- Ag2Cr2SiS6 in C2/m, P substituting for S (3-fold site), 1 in 18: WC (remark: not the ground state) net spin magnetic moment per cell 17 Bohr magnetons, highest spin moment of any atom 2.817 Bohr magnetons
- HfCs2F4Cl2 in C2/m, #12, neutral missing fluorine atom (v_F), 36-atom cell: r²SCAN net spin magnetic moment per cell 1 Bohr magnetons
- HfBa6O8 in Fm-3m, #225, neutral barium self-interstitial (Ba_i), 30-atom cell: PBEsol (remark: doubtful: the moment doesn't fit the electron count, so bands are partly filled on this k-mesh) net spin magnetic moment per cell 1.555 Bohr magnetons, highest spin moment of any atom 0.124 Bohr magnetons
- BaLi2As2 in I4/mmm, #139, magnesium incorporated on the lithium sublattice (Mg_Li), 1 in 18: PBEsol (remark: doubtful) net spin magnetic moment per cell 1 Bohr magnetons
- CrHf4N3 in P6_3/mmc, #194, titanium incorporated on the hafnium sublattice (Ti_Hf) (3-fold site), 12.5% Ti: HSE12s net spin magnetic moment per cell 6.382 Bohr magnetons, highest spin moment of any atom 3.724 Bohr magnetons
- chalcopyrite CdGeAs2, zirconium incorporated on the cadmium sublattice (Zr_Cd), 1 in 8: LDA (remark: doubtful: the moment doesn't fit the electron count, so bands are partly filled on this k-mesh) net spin magnetic moment per cell 0.584 Bohr magnetons, highest spin moment of any atom 0.170 Bohr magnetons
- NiSc7I12 in R-3, #148, neutral missing iodine atom (v_I) (site 1 of 2), 40-atom cell: HISS net spin magnetic moment per cell 3 Bohr magnetons, highest spin moment of any atom 0.827 Bohr magnetons
- LiH2OCl in Pmma, #51, nitrogen incorporated on the oxygen sublattice (N_O), 1 in 8: r2SCAN+rVV10 net spin magnetic moment per cell 1 Bohr magnetons, highest spin moment of any atom 0.306 Bohr magnetons
- ordered Sc0.2Al0.8N in I-4m2, #119, erbium incorporated on the scandium sublattice (Er_Sc), 1 in 5: MS0 net spin magnetic moment per cell 3 Bohr magnetons, highest spin moment of any atom 2.853 Bohr magnetons
- Cd3Zn5Te8 in Pmm2, neutral Zn-on-Te antisite (site 2 of 6), 32-atom cell: DD-RSH-CAM (remark: doubtful) net spin magnetic moment per cell 2 Bohr magnetons
- SrH2S2 in P-3m1, #164, neutral missing hydrogen atom (v_H), 45-atom cell: vdW-DF-C09 net spin magnetic moment per cell 1 Bohr magnetons
- EuI2 in P2_1/c, #14, sulfur incorporated on the iodine sublattice (S_I) (4-fold site), 1 in 16: PBEsol net spin magnetic moment per cell 55 Bohr magnetons, highest spin moment of any atom 6.867 Bohr magnetons
- orthorhombic MgSiN2 in Pna21, Se substituting for N (site 1 of 2), 1 in 16: AM05 net spin magnetic moment per cell 1 Bohr magnetons, highest spin moment of any atom 0.062 Bohr magnetons
- chalcopyrite SnZnP2, hafnium incorporated on the zinc sublattice (Hf_Zn), 1 in 8: r²SCAN (remark: doubtful: the moment doesn't fit the electron count, so bands are partly filled on this k-mesh) net spin magnetic moment per cell 0.593 Bohr magnetons, highest spin moment of any atom 0.154 Bohr magnetons
- VMo2Se5Te, tungsten incorporated on the molybdenum sublattice (W_Mo) (next to 4 Se and 2 Te) in a sheet, 1 in 6: r²SCAN net spin magnetic moment per cell 2.998 Bohr magnetons, highest spin moment of any atom 0.988 Bohr magnetons
- SiO2 in P-1, #2, platinum incorporated on the silicon sublattice (Pt_Si) (site 1 of 2), 1 in 12: PBEsol net spin magnetic moment per cell 2 Bohr magnetons
- SnLiBr3 in P-1, #2, sulfur incorporated on the bromine sublattice (S_Br) (next to 1 Li), 1 in 18: N12 net spin magnetic moment per cell 1.001 Bohr magnetons, highest spin moment of any atom 0.242 Bohr magnetons
- Ag4Cl3Br in I-42m, Te substituting for Cl (site 2 of 2), 1 in 12: r2SCANh (remark: doubtful) net spin magnetic moment per cell 1 Bohr magnetons
- hexagonal CdLiBO3, neutral lithium antisite on the cadmium site (Li_Cd), 36-atom cell: PBEsol (remark: doubtful) net spin magnetic moment per cell 0.334 Bohr magnetons, highest spin moment of any atom 0.044 Bohr magnetons
- Ga2BaSiSe6 in P1, #1, neutral missing gallium atom (v_Ga) (site 2 of 2), 30-atom cell: PBEsol net spin magnetic moment per cell 1 Bohr magnetons, highest spin moment of any atom 0.297 Bohr magnetons
- ZnCsAs in P-6m2, #187, neutral missing zinc atom (v_Zn), 36-atom cell: SOGGA (remark: doubtful: the moment doesn't fit the electron count, so bands are partly filled on this k-mesh) net spin magnetic moment per cell 0.505 Bohr magnetons, highest spin moment of any atom 0.046 Bohr magnetons
- MgCaK2As2 in P-4m2, #115, silicon incorporated on the arsenic sublattice (Si_As), 1 in 8: MS0 net spin magnetic moment per cell 1 Bohr magnetons, highest spin moment of any atom 0.204 Bohr magnetons
- ZrO2 in C2/m, #12, neutral missing zirconium atom (v_Zr) (site 1 of 2), 36-atom cell: SCAN+rVV10 net spin magnetic moment per cell 2 Bohr magnetons, highest spin moment of any atom 0.719 Bohr magnetons
- MgSrCs2Br6 in Fm-3m, #225, lanthanum incorporated on the strontium sublattice (La_Sr), 14.3% La: r²SCAN net spin magnetic moment per cell 1 Bohr magnetons, highest spin moment of any atom 0.474 Bohr magnetons